First-principles data

Within PBEsol on HSE06 geometries, a fluorine–vacancy defect pair (F_O–Vac_O) in hexagonal La2O3 (P-3m1) (charge -1, spin 1, on the O site with 6 La at a mean 2.73 Å and the O site with 4 La at a mean 2.39 Å, about Cs symmetry) is found to have a total spin population on the F atoms of 0.02 electrons, a total spin population on the La atoms of 1.33 electrons and a total spin population on the O atoms of 0.65 electrons. A fluorine–tungsten defect pair (F_O–W_Hf) in HfZrO4 (Pc) (polar orthorhombic phase, Hf and Zr in alternate (001) planes, charge +1, spin 1, on the O site with 2 Hf and 1 Zr at a mean 2.11 Å, about C1 symmetry) was studied in r2SCAN on HSE06 geometries, where its total spin population on the F atoms equals 0.06 electrons, its total spin population on the Hf atoms equals 0.02 electrons, its total spin population on the O atoms equals 0.38 electrons, its total spin population on the W atoms equals 1.49 electrons and its total spin population on the Zr atoms equals 0.05 electrons. Within DD-PBE0 on HSE06 geometries, a fluorine–fluorine defect pair (F_O–F_O) in baddeleyite (ZrO2) (charge +1, spin 1/2, on the O site with 3 Zr at a mean 2.09 Å and the O site with 3 Zr at a mean 2.09 Å, about C1 symmetry) is found to have a total spin population on the F atoms of 0.06 electrons, a total spin population on the O atoms of 0.25 electrons and a total spin population on the Zr atoms of 0.69 electrons. Within r2SCAN on HSE06 geometries, a fluorine–hydrogen defect pair (F_O–H_i) in MgO (Fm-3m) (charge +1, spin 1/2, about C3v symmetry) (remark: this charge is never the stable one) is found to have a total spin population on the F atoms of 0.05 electrons, a total spin population on the H atoms of 0.50 electrons, a total spin population on the Mg atoms of 0.03 electrons and a total spin population on the O atoms of 0.42 electrons.